Calculated properties

ordered GaP0.875As0.125 (P3m1, No. 156), substitutional Al impurity at the Ga site (AlGa) (site 6 of 8), substituted fraction x = 1/24
functional: DFT (r2SCAN)
substitution energy: -0.4 eV

2H-YCuO2 (P63/mmc), Hg substituting for Cu, 1 in 8
functional: r²SCAN+rVV10
remark: doubtful: it includes the strain energy of another functional's geometry
substitution energy: 2.0 eV

Ca2SnO4 (Pbam, No. 55), substitutional As impurity at the Sn site (AsSn), substituted fraction x = 1/4
functional: DFT (r2SCAN)
substitution energy: 3.1 eV

MnFeCo2Ni4 (P4mm, No. 99), substitutional Ag impurity at the Ni site (AgNi) (next to 4 Co, 4 Fe and 4 Ni), substituted fraction x = 1/16
functional: DFT (r2SCAN)
substitution energy: 1.4 eV